Computed values

Formula	Symmetry	System	Method	Remark	Result	experiment
tetragonal magnesium silver gallium telluride (Mg$_{2}$AgGaTe$_{4}$)	I$\bar{4}$2m	Al$_{Ga}$, 1 out of 4	ωB97X	-	calculated maximum gap around the Fermi energy 6.532 eV; calculated HOMO-LUMO energy gap ΔE$_{HL}$ 6.532 eV	-
orthorhombic vanadium niobium oxide (VNbO$_{4}$)	Pmma	Hf$_{Nb}$, 1 out of 4	HSE06 hybrid DFT	doubtful	calculated maximum gap around the Fermi energy 1.201 eV	-
Ba3NiO4	R-3c	Mn substituting for Ni, 1 in 4	DFT (PBEsol)	doubtful: the moment doesn't fit the electron count, so bands are partly filled on this k-mesh	calculated maximum gap around the Fermi energy 0.560 eV; calculated HOMO-LUMO energy gap ΔE$_{HL}$ 0.000 eV	-
trigonal molybdenum zinc indium fluoride (MoZnInF$_{6}$)	P312	-	DD-RSH-CAM	-	calculated maximum gap around the Fermi energy 5.983 eV; calculated HOMO-LUMO energy gap ΔE$_{HL}$ 5.983 eV; largest atomic spin magnetic moment 2.058 Bohr magnetons	-
monoclinic barium zinc oxide (Ba$_{2}$ZnO$_{3}$)	C2/c	-	DD-PBE0	-	calculated maximum gap around the Fermi energy 5.132 eV; calculated HOMO-LUMO energy gap ΔE$_{HL}$ 5.132 eV	-
Y3Sc2InN6	Cm	P substituting for N (next to 2 In, 3 Sc and 1 Y), 1 in 12	MGGAC	-	calculated maximum gap around the Fermi energy 1.058 eV; calculated HOMO-LUMO energy gap ΔE$_{HL}$ 1.058 eV	-
scheelite-type VYO$_{4}$	-	H$_{O}$, with 6.25% hydrogen	HSE06 hybrid DFT	-	calculated maximum gap around the Fermi energy 2.677 eV; calculated HOMO-LUMO energy gap ΔE$_{HL}$ 2.677 eV; total spin moment m$_{s}$ of the cell 1 Bohr magnetons; largest atomic spin magnetic moment 0.776 Bohr magnetons	undoped VYO4 (I41/amd): band gap = 3.7 eV (phosphor host, Eu activated)
ZnSc$_{2}$O$_{4}$ spinel	-	Pb$_{Sc}$, 1 out of 8	HSE06 hybrid DFT	-	calculated maximum gap around the Fermi energy 2.349 eV; calculated HOMO-LUMO energy gap ΔE$_{HL}$ 0.000 eV	-